compound  symmetry  case  method  remark  conduction-band effective mass [m_e]
triclinic C3H3N7S3  P-1  at 3 GPa  r2SCAN+D3(BJ)  doubtful  0.88
monoclinic Ca1 O4 Sr1  C2/m  at 12 GPa  DFT (LDA)  -  0.58